| Formula | Symmetry | Case | Functional | Average DOS within approximately ±0.4 eV of the Fermi level [states/eV per atom] |
|---|---|---|---|---|
| triclinic Cu₃YP₂ | P1̄ | Cuᵢ× center, 24-atom host supercell | GGA-PBEsol | 0.255 |